At the r2SCAN, on the structure from r2SCANh level, CdZnSn₂GeTe₅ (space group R3m) shows an electronic contribution to the dielectric constant (r2SCAN) of 17.70.
According to r2SCAN, on the structure from r2SCANh, In₃Sn₃RuSi₂AsO₈ (space group R3) has an electronic contribution to the dielectric constant (r2SCAN) of 8.12.